First-principles data

## AlGaAg₂Te₄ in I-4, #82
hybrid DFT (HSE06) results
theoretical Eg^dir: 1.59 eV

## Ga₃S₇ in Cc, #9
r2SCAN+rVV10 results
theoretical Eg^dir: 2.26 eV

## Rh₂BaSiS₆ in P-1, #2
DFT (r2SCAN) results
theoretical Eg^dir: 1.57 eV

## Cd₃Mg₂S₅ in C2/m, #12
hybrid DFT (HSE06) results
theoretical Eg^dir: 2.25 eV
theoretical band gap in the presence of spin-orbit coupling: 1.73 eV